| Compound | Functional | E_f [eV per atom] | measured |
|---|---|---|---|
| WZ InAs | PBE | -0.23 | InAs (zincblende, F-43m): formation enthalpy -57.7 kJ/mol, or -0.299 eV/atom (300 K) |